Simulation summary

HSE06 predicts that Ac2CdO4 (space group Pbca, orthorhombic) has a calculated band gap of 3.05 eV.
HSE06 gives NaGa2HfSiN5 (space group Pm, monoclinic) a calculated band gap of 2.04 eV.
r2SCAN gives molybdenum(VI) oxide (space group P2_13, cubic) a calculated band gap of 2.68 eV. Experimentally, MoO3 (α, orthorhombic) has a band gap of 3.0 eV (bulk, approximate value).
HSE06 predicts that silicon diselenide (space group P-3m1, trigonal) has a calculated band gap of 0.98 eV. When SiSe2 (phase not stated) is measured, the band gap is 2.4 eV.
HSE06 predicts that CrRhO3 (space group R-3) has a calculated band gap of 3.45 eV.
HSE06 predicts that Cu2MoTe4 (space group I-42m, tetragonal) has a calculated band gap of 0.90 eV.
HSE06 gives BiB3S6 (space group Pa-3) a calculated band gap of 2.14 eV.
r2SCAN predicts that Sc3CuZn2N (space group P4/nmm, tetragonal) has a calculated band gap of 0.00 eV.
HSE06 predicts that Pb2SnO6 (space group P4_2/mnm, tetragonal) has a calculated band gap of 0.79 eV.
HSE06 predicts that SrCo2O4 (space group Pmmn, orthorhombic) has a calculated band gap of 4.03 eV.
HSE06 predicts that Zn4GaSbSe8 (space group P-4, tetragonal) has a calculated band gap of 0.83 eV.
HSE06 predicts that RhTaO4 (space group I41md) has a calculated band gap of 2.72 eV.